First-principles data

1. Li2TeI6 (space group R-3), sheet, 2 layers: HSE12s E_vac − E_CBM 4.2 eV
2. Ge3SiTiW (space group C2): DFT (PBEsol) average DOS within approximately ±0.4 eV of the Fermi level 0.432 states/eV per atom
3. As3 K2 (space group Fmmm), Rb substitutional on K (8-fold site), 1 out of 12: SevenNet-l3i5 (machine-learned potential) substitutional energy 0.0 eV
4. BiInSb6Te12 (space group P1), neutral missing Sb atom (VSb) (site 1 of 6), 40-atom supercell, elemental reference states: r2SCAN+D3(BJ) defect formation energy 1.8 eV